{"formula": "AuSbTe2", "sg": "R3m", "case": "biaxially strained by -3% in the (11-20) plane", "xc": "PBE+D3", "near-Fermi-level density of states (DOS, window half-width ≈ 0.2 eV) [states/eV per atom]": 0.566}